## Sn4MgS5 (R-3m)
MACE-MPA-0 (machine-learned potential) results
lowest optical-branch frequency at the BZ center (negative for an imaginary mode): 34.13 1/cm

## Pd7Cd (Fm-3m, #225), uniaxial strain ∥ [110]: +1.2%
DFT-PBEsol results
lowest optical-branch frequency at the BZ center (negative for an imaginary mode): 92.24 1/cm

## AsSeCl (P3m1, #156), (0001) plane strained biaxially by -1.5%
DFT (LDA) results
lowest optical-branch frequency at the BZ center (negative for an imaginary mode): 125.1 1/cm

## molybdenum diphosphide (MoP2) (Cmc2_1, #36), -1.5% strain along [100], no Poisson relaxation
DFT-HSE06 results
lowest optical-branch frequency at the BZ center (negative for an imaginary mode): 228.0 1/cm

## K2CoF2Br2 (C2/m, #12)
DFT-r2SCAN results
lowest optical-branch frequency at the BZ center (negative for an imaginary mode): 70.45 1/cm

## TiSn3S6Te2 (P3m1, #156), uniaxial strain ∥ [11-20]: -4.5%
r2SCAN+D3(BJ) results
lowest optical-branch frequency at the BZ center (negative for an imaginary mode): 14.55 1/cm

## Nb4Cu3 (P6/mmm, #191)
DFT-PBEsol results
lowest optical-branch frequency at the BZ center (negative for an imaginary mode): 107.5 1/cm
ab-plane electron-phonon resistivity at 300 K: 67.63 μΩ-cm
phonon contribution to the c-axis resistivity at 300 K: 23.83 μΩ-cm
total EPC strength λ: 0.700
electronic mean free path ℓ at 300 K: 3.010 nm

## ZrTiCo2Cu2In2 (P-4m2)
DFT-r2SCAN results
lowest optical-branch frequency at the BZ center (negative for an imaginary mode): 66.80 1/cm

## Hf3NiN (Cmcm, #63)
DFT-HSE06 results
lowest optical-branch frequency at the BZ center (negative for an imaginary mode): 82.07 1/cm

## L21 TaNi2Al, (001) plane strained biaxially by +1%
DFT-HSE06 results
lowest optical-branch frequency at the BZ center (negative for an imaginary mode): 129.3 1/cm

## hafnium trialuminide (HfAl3) (Pm-3m, #221), P = 12 GPa
DFT-PBEsol results
lowest optical-branch frequency at the BZ center (negative for an imaginary mode): 229.7 1/cm

## Sr2CoIrIn4 (Amm2, #38)
PET-OMat-S (machine-learned potential) results
lowest optical-branch frequency at the BZ center (negative for an imaginary mode): 66.62 1/cm

## Ti2CuAl3 (P3m1)
DFT-PBEsol results
lowest optical-branch frequency at the BZ center (negative for an imaginary mode): 67.92 1/cm

## Hf2NbVN2 (Pm)
DFT-PBEsol results
lowest optical-branch frequency at the BZ center (negative for an imaginary mode): 121.8 1/cm
total EPC strength λ: 0.313
electronic mean free path ℓ at 300 K: 5.808 nm

## Hf3Ge3N8 (R-3m, #166), ε_biax = +3% in the (11-20) plane, all other strains zero
DFT-r2SCAN results
lowest optical-branch frequency at the BZ center (negative for an imaginary mode): 35.50 1/cm
mean electronic dielectric constant ε∞: 7.985
mean long-wavelength refractive index: 2.826

## TiRh3 (Pm-3m), +1.5% uniaxial strain along [001]
DFT-HSE06 results
lowest optical-branch frequency at the BZ center (negative for an imaginary mode): 164.2 1/cm